DFT results

* Br2 Pb2 S1 (space group Cmcm): r²SCAN+rVV10 shifted to the HSE06 gap refractive index at long wavelengths 2.52, electronic permittivity 6.33, refractive index at 589 nm 2.72, birefringence at long wavelengths 0.054, birefringence at 589 nm 0.034, onset of direct absorption at 1 per μm 2.81 eV
* Br3 Cl3 O1 Rb8 (space group R-3m): r²SCAN+rVV10 shifted to the HSE06 gap refractive index at long wavelengths 1.55, electronic permittivity 2.40, refractive index at 589 nm 1.58, birefringence at long wavelengths 0.003, birefringence at 589 nm 0.003, Abbe number 21
* Ac1 Co1 O6 Sb1 (space group C2): r²SCAN+U shifted to the HSE06 gap refractive index at long wavelengths 2.14, electronic permittivity 4.58, refractive index at 589 nm 2.25, birefringence at long wavelengths 0.106, birefringence at 589 nm 0.140, Abbe number 12
* Pt1 S3 Sr1 (space group Pnma): r²SCAN shifted to the HSE06 gap refractive index at long wavelengths 3.20, electronic permittivity 10.2, refractive index at 589 nm 4.75, birefringence at long wavelengths 0.586, birefringence at 589 nm 1.987, onset of direct absorption at 1 per μm 2.00 eV